Computed values

compound; symmetry; system; method; result
SnSr2O4; No. 14; +1.6% uniaxial strain along [010], other dimensions held; SevenNet-0 (machine-learned potential); "E_strain 1.833 meV/atom; σ_uniaxial (tensile > 0) 2.089 GPa"
Hf2Ge; No. 140; +1% uniaxial strain along [001]; GGA-PBEsol; "E_strain 1.357 meV/atom; σ_uniaxial (tensile > 0) 2.329 GPa"
cubic ZrBaO3; -; -1% biaxial strain in the (110) plane; SevenNet-l3i5+D3(BJ) (machine-learned potential); "E_strain 2.883 meV/atom; mean in-plane normal stress in the tension-positive convention -3.100 GPa"
MnLaSiN; No. 129; -1.2% uniaxial strain along [001]; PET-OMat-S (machine-learned potential); "E_strain 1.358 meV/atom; σ_uniaxial (tensile > 0) -2.349 GPa"
ordered Ta0.5Nb0.5As; No. 44; +2.4% biaxial strain in the (001) plane; r2SCAN meta-GGA; "E_strain 19.91 meV/atom; mean in-plane normal stress in the tension-positive convention 7.631 GPa"
Rh5Ge; No. 12; +3% biaxial strain in the (001) plane; MACE-MPA-0 (machine-learned potential); "E_strain 30.00 meV/atom; mean in-plane normal stress in the tension-positive convention 10.38 GPa"
ordered W0.5Mo0.5; No. 35; +1% biaxial strain in the (001) plane; EAM (force field); "E_strain 4.841 meV/atom; mean in-plane normal stress in the tension-positive convention 4.811 GPa"
Co6ZrSi6; No. 191; +1.12% shear strain between [1-100] and [0001]; MACE-MPA-0 (machine-learned potential); "E_strain 0.426 meV/atom; τ 1.015 GPa"
chalcopyrite CdGeAs2; I-42d; +0.75% biaxial strain in the (110) plane; GGA-PBEsol; "E_strain 0.925 meV/atom; mean in-plane normal stress in the tension-positive convention 0.849 GPa"
Bi4As2Se3; No. 164; -1.5% uniaxial strain along [1-100]; r²SCAN+D3(BJ); "E_strain 1.618 meV/atom; σ_uniaxial (tensile > 0) -1.210 GPa"
bismite (Bi2O3); -; +1.5% biaxial strain in the (001) plane; r2SCAN meta-GGA; "E_strain 2.122 meV/atom; mean in-plane normal stress in the tension-positive convention 1.590 GPa"
GaNiPdMn; No. 119; +2% biaxial strain in the (001) plane; PET-OMat-S (machine-learned potential); "E_strain 2.419 meV/atom; mean in-plane normal stress in the tension-positive convention 1.374 GPa"
α-quartz GeO2; -; -3% uniaxial strain along [0001]; r2SCAN meta-GGA; "E_strain 4.190 meV/atom; σ_uniaxial (tensile > 0) -3.091 GPa"
Rh2ScYbTe2; No. 115; +1% biaxial strain in the (001) plane; PET-OMat-S (machine-learned potential); "E_strain 2.413 meV/atom; mean in-plane normal stress in the tension-positive convention 1.713 GPa"
OsCl4; Cmmm; +1% biaxial strain in the (001) plane; PET-OMat-S+D3(BJ) (machine-learned potential); "E_strain 0.146 meV/atom; mean in-plane normal stress in the tension-positive convention 0.065 GPa"
Bi2Hg3S2Cl8; No. 12; +1.6% biaxial strain in the (100) plane; rev-vdW-DF2; "E_strain 1.565 meV/atom; mean in-plane normal stress in the tension-positive convention 0.700 GPa"
MnTiTe4; No. 164; +1.5% biaxial strain in the (0001) plane; rev-vdW-DF2; "E_strain 1.950 meV/atom; mean in-plane normal stress in the tension-positive convention 0.957 GPa"
TiK2N2; No. 164; -2.4% biaxial strain in the (0001) plane; PET-OMat-S (machine-learned potential); "E_strain 12.42 meV/atom; mean in-plane normal stress in the tension-positive convention -4.538 GPa"
tiemannite (HgSe); -; +1.5% shear strain between [001] and [110]; r2SCAN meta-GGA; "E_strain 0.414 meV/atom; τ 0.307 GPa"
GeSi5; P3m1; +2.4% uniaxial strain along [11-20]; r2SCAN meta-GGA; "E_strain 6.303 meV/atom; σ_uniaxial (tensile > 0) 4.083 GPa"
pyrochlore V2Y2O7; -; +1.5% biaxial strain in the (111) plane; SevenNet-0 (machine-learned potential); "E_strain 3.341 meV/atom; mean in-plane normal stress in the tension-positive convention 2.927 GPa"
CrZr2Hf3N6; No. 10; +2% uniaxial strain along [100], other dimensions held; PET-OMat-S (machine-learned potential); "E_strain 5.370 meV/atom; σ_uniaxial (tensile > 0) 7.433 GPa"
W10O29; P2/m; +3.6% shear strain between [001] and [010]; PET-OMat-S (machine-learned potential); "E_strain 3.779 meV/atom; τ 2.306 GPa"
ordered Hg0.375Zn0.625S0.75Se0.25; No. 156; -0.8% biaxial strain in the (0001) plane; MACE-MPA-0 (machine-learned potential); "E_strain 0.864 meV/atom; mean in-plane normal stress in the tension-positive convention -0.747 GPa"
CoAg2Cu2; I4/mmm; +2% biaxial strain in the (001) plane, other dimensions held; EAM (force field); "E_strain 8.467 meV/atom; mean in-plane normal stress in the tension-positive convention 4.620 GPa"
TcCaF6; No. 148; -2% biaxial strain in the (0001) plane; GGA-PBEsol; "E_strain 2.088 meV/atom; mean in-plane normal stress in the tension-positive convention -0.805 GPa"
Al2Cu4Ni; No. 166; +0.8% uniaxial strain along [11-20]; SevenNet-l3i5 (machine-learned potential); "E_strain 0.242 meV/atom; σ_uniaxial (tensile > 0) 0.751 GPa"
CaSr2Se3; No. 63; +3.38% shear strain between [001] and [010]; SevenNet-0+D3(BJ) (machine-learned potential); "E_strain 2.397 meV/atom; τ 0.779 GPa"
Al4Ir5Hf; No. 123; +1.5% uniaxial strain along [001]; PET-OMat-S (machine-learned potential); "E_strain 2.783 meV/atom; σ_uniaxial (tensile > 0) 4.117 GPa"
Al2Ga4N3AsP2; No. 146; +0.8% biaxial strain in the (0001) plane; MACE-MPA-0 (machine-learned potential); "E_strain 0.926 meV/atom; mean in-plane normal stress in the tension-positive convention 1.183 GPa"
A15 AuZr3; -; -1.5% biaxial strain in the (111) plane; EAM (force field); "E_strain 0.577 meV/atom; mean in-plane normal stress in the tension-positive convention -0.314 GPa"
Cr3MoNbC2; No. 8; +1% uniaxial strain along [001]; r2SCAN meta-GGA; "E_strain 0.590 meV/atom; σ_uniaxial (tensile > 0) 1.876 GPa"